First-principles data

rhombohedral FeTi3V2(PO4)6 (R3, no. 146)
functional: r2SCAN+U
per-atom electron population of the occupied P(3p) states: 1.0
VBM-referenced center of mass of the occupied P 3p partial DOS: -7.81 eV
per-atom electron population of the occupied O(2p) states: 5.0
VBM-referenced center of mass of the occupied O 2p partial DOS: -5.58 eV